Within HSE, tetragonal CaCsBrCl2 (space group P4/mbm) (remark: doubtful: it includes the strain energy of another functional's geometry) is found to have a formation energy referenced to the P4/mbm phases of CsCaCl3 and CsCaBr3 of 1.309 meV per atom.